Ca$_{2}$S$_{5}$O (C2, No. 5) by DFT (PBEsol) (remark: doubtful: the cell and its end members may not have kept one structure) -> E$_{mix}$ (ref. CaO$_{3}$ and CaS$_{3}$, both Aea2) 74.76 meV/atom
CaSO$_{2}$ (Aea2, No. 41) by BLYP (remark: doubtful: it includes the strain energy of another functional's geometry) -> E$_{mix}$ (ref. CaO$_{3}$ and CaS$_{3}$, both Aea2) -520.2 meV/atom
Ca$_{2}$S$_{3}$O$_{3}$ (C2, No. 5) by DFT-LDA (remark: doubtful: the cell and its end members may not have kept one structure) -> E$_{mix}$ (ref. CaO$_{3}$ and CaS$_{3}$, both Aea2) -212.1 meV/atom